HSE06 hybrid DFT run on Si dangling bond (backed by two Si and one Ge) with N in place of the Si near the interface of SiO2 on Si0.5Ge0.5(001) strained to Si, 0.8 Å into the Si0.5Ge0.5 from interface 2 (remark: one site in one model; not checked against measurements) finished: passivation reaction energy (negative if exothermic) exchanging atoms with N2 molecules and Si (Fermi level at mid-gap of Si0.5Ge0.5) = -0.14 eV